Calculated properties

crystal	symmetry	system	functional	ionization energy [eV]
triclinic ordered Hf₀.₇₅Ti₀.₂₅O₂	P1̄	(0 1 0) slab, 2 O termination above O, from the bulk band edges	r²SCAN	7.72
brannerite-type ZnV₂O₆	C2/m	(1 0 0) slab, half a layer of Zn termination above O, from the bulk band edges	HSE06	8.40